Simulation summary

monoclinic radium actinium niobium oxide Ra2AcNbO6 (C2/m, No. 12) / DFT-r2SCAN / formation energy -3.19 eV per atom
cubic intermetallic ScTaCoRu (F-43m, No. 216) / DFT-r2SCAN / formation energy -0.42 eV per atom
orthorhombic potassium sodium cadmium chloride K2NaCdCl5 (Cmc2_1, No. 36) / r2SCAN+rVV10 / formation energy -1.95 eV per atom
orthorhombic praseodymium indium oxide PrInO3 (Pnma, No. 62) / DFT-r2SCAN / formation energy -2.73 eV per atom
Ni6PdPt2 (P42/mnm) / DFT-r2SCAN / formation energy -0.06 eV per atom
Co3GeSe5 (P2/m) / DFT-r2SCAN / formation energy -0.31 eV per atom
hexagonal intermetallic CaPd2Ga3 (P6/mmm, No. 191) / DFT-r2SCAN / formation energy -0.69 eV per atom
CaPt2InSn (P4/nmm) / DFT-r2SCAN / formation energy -0.79 eV per atom
orthorhombic intermetallic SrMgPd2In4 (Amm2, No. 38) / DFT-r2SCAN / formation energy -0.55 eV per atom
cubic intermetallic ScNiRuAl (F-43m, No. 216) / DFT-r2SCAN / formation energy -0.67 eV per atom
hexagonal Na2CoPO4F (P6_3/m, No. 176) / r2SCAN+U / formation energy -2.41 eV per atom
Ba2Sr2Ca (Immm) / DFT-r2SCAN / formation energy 0.03 eV per atom
Cu3O2F2 (P21/c) / r2SCAN+U / formation energy -1.24 eV per atom
monoclinic UO2(H2PO2)2·H2O (P2_1/c, No. 14) / r2SCAN+rVV10 / formation energy -1.65 eV per atom
ilmenite-type MnNiO3 / r2SCAN+U / formation energy -1.66 eV per atom
BaHgGeS4 (Ama2) / r2SCAN+rVV10 / formation energy -1.04 eV per atom
monoclinic C12H20BPSi (P2_1, No. 4) / r2SCAN+rVV10 / formation energy -0.10 eV per atom
tetragonal hafnium zirconium ruthenium boride Hf2ZrRu5B2 (P4/mbm, No. 127) / DFT-r2SCAN / formation energy -0.70 eV per atom
hexagonal intermetallic La3Mg3PdIn2 (P-62m, No. 189) / DFT-r2SCAN / formation energy -0.55 eV per atom
monoclinic copper uranium chloride CuUCl6 (C2/m, No. 12) / r2SCAN+rVV10 / formation energy -1.66 eV per atom
orthorhombic ordered Ba1.5Ca0.5Si (Ibam, No. 72) / DFT-r2SCAN / formation energy -0.45 eV per atom
hexagonal V4GeSiN2 (P-6m2, No. 187) / DFT-r2SCAN / formation energy -0.82 eV per atom
triclinic NaSn(C2O4)F·H2O (P-1, No. 2) / r2SCAN+rVV10 / formation energy -1.51 eV per atom
orthorhombic strontium indium gallium telluride Sr2InGaTe5 (Cmc2_1, No. 36) / r2SCAN+rVV10 / formation energy -1.10 eV per atom
HgPoCl (C2/m) / r2SCAN+rVV10 / formation energy -0.46 eV per atom
SrYAgTe2S (Cmcm) / r2SCAN+rVV10 / formation energy -1.56 eV per atom
orthorhombic calcium nickel boride Ca2NiB10 (Pbam, No. 55) / DFT-r2SCAN / formation energy -0.46 eV per atom
rhombohedral intermetallic Sc4RhCu2Ga (R-3m, No. 166) / DFT-r2SCAN / formation energy -0.59 eV per atom
monoclinic calcium plutonium nitride Ca5PuN4 (C2/m, No. 12) / DFT-r2SCAN / formation energy -1.07 eV per atom
hexagonal intermetallic Sc2MnIr3 (P6_3/mmc, No. 194) / DFT-r2SCAN / formation energy -0.83 eV per atom
Ca2HfVO6 (C2/m) / r2SCAN+U / formation energy -3.30 eV per atom
SnSO4 (Pnma) / r2SCAN+rVV10 / formation energy -1.52 eV per atom; vs expt.: formation enthalpy -887 kJ/mol (298.15 K)